Simulation summary

Calculations on a 2D slab of InBr3 (C2/m) (3 layers) with GW (G0W0@PBEsol) yield a calculated band gap Eg of 4.76 eV.